Simulation summary

AlFe3Si2(110) surface [P4/mmm], 3.9 Å thick film by DFT (PBEsol) -> work function Φ 4.79 eV
Au2In3PtY3(10-10) surface [P-62m], 6.6 Å thick film by vdW-DF3-opt1 -> work function Φ 3.53 eV